{"compound": "GaBN2", "space_group": "P-4m2", "method": "r2SCAN", "theoretical E_gap [eV]": 3.61}